We ran r2SCAN meta-GGA on In3Au in Pmmn (remark: doubtful) and found that its density of states within about 0.2 eV of the Fermi level is 0.405 states/eV per atom.

When HfSc3C2S2 in P3m1 is calculated with PET-OMat-S (machine-learned potential), the lowest optical phonon at the zone centre (negative if imaginary) is 91.03 cm⁻¹.